At the PBEsol ΔSCF on r2SCAN+rVV10 geometries level, an F atom (in F4Ta; bonded to Ta, and to Hf of the surface; F-Ta 2.13 Å, F-surface Hf 2.08 Å) of reacted TaF5 (split into F4Ta (on Hf and O) and F (on Hf)) on clean monoclinic HfO2(-111) slab (surface coverage 0.76 nm⁻²) (remark: not checked against measurements; other products may be lower) shows a F 1s core-level shift vs. the mean of the 5 F atoms bonded to Ta in gas-phase TaF5 of -2.72 eV.